First-principles data

[r2SCAN shifted to the HSE06 gap] monoclinic KCuP2O6 (C2/c, no. 15): RI at 589 nm (along c) = 1.59, refractive index for 589 nm light polarised parallel to the b-axis = 1.61, n(589 nm) for E ⊥ bc = 1.62
[DFT (r2SCAN)] triclinic cupric molybdate (P-1, no. 2): modulus of elasticity in shear = 33.5 GPa, Young modulus = 88.1 GPa, Poisson ratio = 0.32, crystallographic density Dx = 4.84 g cm⁻³, bulk modulus B = 50.0 GPa, universal anisotropy index A^U = 3.5 [measured: CuMoO4 (γ, P-1): bulk modulus 62 GPa (second-order Birch-Murnaghan fit, B' fixed at 4, high-pressure powder XRD)]
[r2SCAN+rVV10] Ag4SBr2 (P21/m): volume = 23.5 Å³ per atom
[DFT (r2SCAN)] orthorhombic Ti4Sb2P (Pbam, no. 55): real part of the dielectric function at 633 nm = 2.6, Im(ε) at 633 nm = 18